[DFT (r2SCAN)] monoclinic Y2ZnPtO6 (P21/c): cohesive energy with spin-orbit coupling = 5.68 eV/atom
[DFT (r2SCAN)] monoclinic K2WO3S (C2/m): cohesive energy with spin-orbit coupling = 5.04 eV/atom
[DFT (r2SCAN)] Hf2N2S (P63/mmc): cohesive energy with spin-orbit coupling = 6.90 eV/atom
[DFT (r2SCAN)] hexagonal NaTaO2 (P63/mmc): cohesive energy with spin-orbit coupling = 6.00 eV/atom
[r²SCAN+rVV10] rhombohedral ordered Hf0.75Ti0.25S2 (R-3m): cohesive energy with spin-orbit coupling = 5.74 eV/atom
[DFT (r2SCAN)] monoclinic YWN3 (Pm): cohesive energy with spin-orbit coupling = 6.34 eV/atom
[DFT (r2SCAN)] WO(P2O7) (Pnma): cohesive energy with spin-orbit coupling = 5.61 eV/atom
[DFT (r2SCAN)] rhombohedral Li4Pt3O8 (R-3m): cohesive energy with spin-orbit coupling = 4.27 eV/atom